{"formula": "Au1 Zn8", "sg": "I4/mmm, #139", "xc": "DFT (r2SCAN)", "plasma frequency [eV]": 8.72, "rms Fermi velocity [×10⁵ m/s]": 12.0, "resistivity times mean free path [×10⁻¹⁶ Ω m²]": 8.26, "lowest plasma frequency [eV]": 8.35, "highest plasma frequency [eV]": 9.42, "resistivity times mean free path along best axis [×10⁻¹⁶ Ω m²]": 7.41}